{"compound": "alpha-Bi2O3", "space_group": "P21/c", "system": "at 5 GPa", "method": "r2SCAN", "remark": "without LO-TO splitting", "highest phonon wavenumber at q = 0 (without LO–TO splitting) [cm^-1]": 551}